HSE06 predicts that the point defect Se_N in pyrite-type GeN2 (1 out of 16) has a theoretical widest band gap in the vicinity of the Fermi level of 2.172 eV and a theoretical HOMO-LUMO energy gap ΔE_HL of 0.000 eV. GGA-PBEsol predicts that Co2Pd3Pt5Cu6 [P1] has an electronic DOS in a window of about ±0.4 eV centered on the Fermi energy of 0.903 states/eV per atom, a spin polarization near the Fermi level of -29.55 % and a max. atomic spin moment m_s of 1.796 μB.